First-principles data

## ordered Sn₀.₂₅Ge₀.₇₅ in #115, P as a dilute alloying solute
DFT (r2SCAN) results
remark: it replaces Ge
solution energy at the solubility limit: 0.48 eV
solute relaxation volume: 1.9 Å³ per solute atom

## delta-TaN in #225, Pd as a dilute alloying solute
DFT (r2SCAN) results
remark: it replaces Ta
solution energy at the solubility limit: 0.72 eV
solute relaxation volume: 11.4 Å³ per solute atom

## Cu₆YO₈ in #225, Cr as a dilute alloying solute
DFT (r2SCAN) results
remark: it replaces Y
solution energy at the solubility limit: 0.74 eV
solute relaxation volume: -14.6 Å³ per solute atom
impurity moment μ_imp: 2.1 Bohr magnetons

## hP12-WB2 in P63/mmc, dilute Cu solute
DFT (r2SCAN) results
remark: it replaces W
solution energy at the solubility limit: 1.16 eV
solute relaxation volume: -0.6 Å³ per solute atom

## Sc3Mg2In in P-3m1, dilute Pd solute
DFT (r2SCAN) results
remark: it replaces In
solution energy at the solubility limit: 0.35 eV
solute relaxation volume: -10.7 Å³ per solute atom

## rock-salt VN in #225, Bi as a dilute alloying solute
DFT (r2SCAN) results
remark: it replaces V
solution energy at the solubility limit: 6.77 eV
solute relaxation volume: 15.7 Å³ per solute atom

## Cu3Sn in P63/mmc, dilute Ag solute
DFT (r2SCAN) results
remark: it replaces Sn
solution energy at the solubility limit: 0.24 eV
solute relaxation volume: -4.4 Å³ per solute atom

## Sn₂Mn₃ in #62, Cu as a dilute alloying solute
DFT (r2SCAN) results
remark: it replaces Mn
solution energy at the solubility limit: 0.19 eV
solute relaxation volume: -1.2 Å³ per solute atom